Calculations on dissociative ionization of gaseous Rh(CO)(PH3) to Rh(CO)⁺ + PH3 + 2e⁻ by electron impact with r²SCAN-D4//ωB97X-D3(BJ) (remark: not checked against measurements) yield a thermochemical threshold at 0 K of 9.45 eV. With rev-vdW-DF2, we obtain for the reaction HI* → H* + I* on Si-terminated MnP-type RhSi(011) (axes b < a < c) (remark: this method missed its lab check; the saddle is mainly another motion than the bond's breaking) an activation energy from the adsorbed reactant of 0.19 eV and a transition-state energy relative to the gas-phase reactant of -0.28 eV. With HSE06, we obtain for a near-interface oxygen vacancy with H and F added to it in the a-SiO2/a-InGaZnO4 stack (model 2) (1.7 Å into the a-SiO2 from interface 1) (remark: one site in one model; not checked against measurements) a binding energy (positive if bound) relative to a free H atom and a free F atom (charge 0 before and after) of 8.96 eV and a binding energy (positive if bound) relative to a free H atom and a free F atom (Fermi level at the CBM of amorphous InGaZnO4) of 8.96 eV. Calculations on the gas-phase reaction of Rh(CH2CHCH2)(CO)2 with Si2H6 giving the oxidative-addition product Rh(CH2CHCH2)(SiH3)2(CO)2 with PBE0-D3(BJ)//ωB97X-D3(BJ) (remark: the same calculation in ωB97M-V missed its lab check on activation energies) yield a Δ‡H at 298 K (singlet PES, referenced to separated reactants) of 24.5 kJ mol⁻¹. Calculations on an O atom (bonded to 2 In, 1 Ga and 1 Zn; 3.26 Å from the defect) at an O vacancy holding one H (charge +1; as H on metal; the missing O was bonded to 3 In and 1 Ga; nearest metals Ga at 2.1 Å, In at 2.2 Å, In at 2.3 Å, In at 2.6 Å and Zn at 3.6 Å) in amorphous multicomponent oxide with In, Ga and Zn cations in a mole ratio of 3:2:1 with LAK on r²SCAN geometries (remark: such values missed their lab check; a learned potential made the glass) yield a ¹⁷O QCC (C_Q) of -3.46 MHz. With r2SCAN, we obtain for an O vacancy in amorphous In-Ga oxide (In:Ga = 1:2) (180-atom sample no. 1) (remark: a learned potential made the glass; not checked against measurements; the RPA puts such levels lower in energy; corrected for the glass's own relaxation) a defect level +2/0 below E_C (positive = below the CBM), with each charge state at its minimum-energy site of -0.35 eV. Calculations on the band of the umbrella of CH3 bonded to Si (2 modes per cell) at the reacting site after the step O-H* + SiMe2(NMe2)2 → O-SiMe2(NMe2)* + HNMe2 on hydroxyl-terminated α-Al2O3(0001) (15.3 μ-OH/nm²) (1.4 nm² supercell) with PBEsol (remark: not checked against measurements; the product may have lower forms; rough, from few k-points) yield a total in-plane IR intensity per cell (both components added) of 41 km/mol. With LAK on r²SCAN geometries, we obtain for an O atom (neighbours In at 2.11 Å (which has 4 O), In at 2.11 Å (5 O), In at 2.24 Å (5 O); 2.19 Å from the defect) at an O vacancy holding one H (charge 0; as H on metal; the missing O was bonded to 2 In, 1 Ga and 1 Zn; nearest metals Zn at 1.9 Å, In at 1.9 Å, Zn at 2.7 Å, In at 2.7 Å and In at 3.5 Å) in amorphous multicomponent oxide with In, Ga and Zn cations in a mole ratio of 4:1:1 (remark: a learned potential made the glass; it may ionize in a larger cell; this form is never the stable one in HSE06) a s-like net spin within the atom's PAW radius of 0.007 electrons and a p-electron spin moment of the atom within its PAW sphere of 0.095 electrons.